First-principles data

formula & system & method & remark & log10 of the equilibrium fractional coverage by the intact molecule at 250 °C, ignoring reactions \\
\hline
TiN(111) terminated by a full O overlayer where the next N plane would sit, with one H per three O & bis(dimethylamino)dimethylsilane adsorbed, 0.93 nm² cell, gas at 10 Pa & transition-state theory on r²SCAN+rVV10 & not checked against measurements & -3.6 \\